Calculated properties

We ran DFT-r2SCAN on a (0001) thin film of Mo$_{2}$Ta$_{5}$ (roughly 13 Å in thickness, corresponding to a {111} face of the cubic parent) and found that its average DOS within approximately ±0.2 eV of the Fermi level is 1.107 states/eV per atom.
When the Au$_{Pd}$ defect in PdScY (Pnma) (substitution level 1/8) is calculated with WC (remark: doubtful: it includes the strain energy of another functional's geometry), the substitution energy is -0.10 eV.
When a neutral Y vacancy (3-fold site) in Y3N2 (R-3m) (35-atom cell, N-rich) is calculated with r²SCAN+SOC, the defect formation energy is -0.05 eV.
We ran PET-OMat-S (machine-learned potential) on Y4Ir7Ge6 (Im-3m) and found that its K$_{0}$ is 152 GPa.
We ran DFT-PBEsol on the Pb$_{Y}$ defect (site 2 of 4) in Y$_{4}$Ba$_{3}$O$_{9}$ (R3) (substitution level 1/8) (remark: doubtful) and found that its net μ$_{spin}$ per cell is 0.875 μB and its largest atomic spin magnetic moment is 0.117 μB.
We ran DFT-HSE06 on a (110) film of Fe5CoNi4 (about 8 Å thick ({310} on the underlying tetragonal axes), with Mn for the outermost Fe) and found that its magnetic moment is 2.17 μB per atom.
We ran DFT-r2SCAN on VHfO$_{4}$(001) surface (P2$_{1}$/c) (4.9 Å thick film) and found that its largest atomic spin magnetic moment is 0.739 μB.
We ran DFT-r2SCAN on In$_{3}$B$_{2}$PAs$_{4}$(100) surface (Imm2) (5.7 Å thick film) and found that its average DOS within approximately ±0.2 eV of the Fermi level is 0.148 states/eV per atom.
We ran PET-OMat-S (machine-learned potential) on Al substituting for Ge (site 12 of 12) in SnGe12Si3 (Pm) (1 in 24) and found that its substitution energy is 0.43 eV.
When the O$_{S}$ defect in TlCd$_{2}$AgS$_{4}$ (I-42m) (substitution level 1/16) is calculated with DFT-HSE06, the calculated HOMO-LUMO gap is 1.044 eV.
When the neutral H$_{i}$ defect in NbZnF$_{6}$ (P312) (24-site supercell, all Δμ = 0 relative to the elemental phases) is calculated with AM05 (remark: doubtful: it includes the strain energy of another functional's geometry), the defect formation energy is 0.60 eV.
When Pb substituting for Ga (site 1 of 2) in MgScGa6 (P4/mmm) (1 in 24) is calculated with DFT-r2SCAN, the length of lattice vector a is 5.908 Å, the unit-cell parameter c is 4.078 Å, the average distance from the dopant site to its 12 nearest neighbors is 3.047 Å and the change in cell volume per atom is 3.021 %.
When Ag$_{2}$Pd$_{6}$B(111) surface (Fm-3m) (13.9 Å thick film) is calculated with HSE12s, the calculated band gap is 0.00 eV.
When the Co$_{Ni}$ defect in Al$_{3}$NiY$_{3}$ (P-1) (substitution level 1/4) is calculated with DFT-PBEsol, the substitution energy is 0.31 eV.
When Al$_{2}$PdPt$_{2}$Zr$_{3}$Mg(010) surface (Amm2) (6.2 Å thick film) is calculated with DFT-r2SCAN (remark: doubtful), the average DOS within approximately ±0.2 eV of the Fermi level is 0.981 states/eV per atom.
We ran vdW-DF2 on CaSnSe2 (P4/mmm) and found that its G$_{Hill}$ is 26.05 GPa, its Hill-averaged Young's modulus is 65.01 GPa, its second-order elastic constant C$_{11}$ is 78.76 GPa, its second-order elastic constant C$_{12}$ is 34.10 GPa, its second-order elastic constant C$_{13}$ is 16.26 GPa and its second-order elastic constant C$_{33}$ is 95.84 GPa.